Computed values

1. Cd3Al2GaSb3Te3 in Cm: DFT (r2SCAN) orientationally averaged effective hole mass (harmonic average) 0.164 mₑ, energy of mixing ΔE_mix (reference states: CdAlSbTe and CdGaSbTe, both in space group R3m) 0.853 meV atom⁻¹
2. orthorhombic LaGaO3: DFT (r2SCAN) (remark: without LO-TO splitting) highest Γ-point phonon frequency 708 cm^-1
3. ScGaAl2N4 in Pm, at 16 GPa: DSH computed direct band gap 5.256 eV
4. Sc4AsSb2Bi in P2/m, -1.2% biaxial strain in the (001) plane: DFT-LDA DOS near E_F (about ±0.2 eV) 0.199 states/eV per atom
5. Ti4BO in P2/m: hybrid DFT (HSE06) volume 12.9 Å3/atom
6. ordered Mg0.5Hg0.5Te in Pmn21: hybrid DFT (HSE06) computed direct band gap 1.318 eV
7. La4N2S3 in C2/c, -1.5% uniaxial strain along [010]: DFT (PBEsol) computed direct band gap 1.739 eV
8. Zr4TiVN6 in P3m1: hybrid DFT (HSE06) (remark: doubtful: it includes the strain energy of another functional's geometry) formation enthalpy -1.65 eV atom⁻¹